Computed values

r2SCAN+rVV10 run on Ti3NbC4 (Cmmm), face: (2 0 1) finished: surface energy γ of the (201) face with its energetically favored termination = 1.93 J m⁻², work function of the most stable (201) termination = 4.08 eV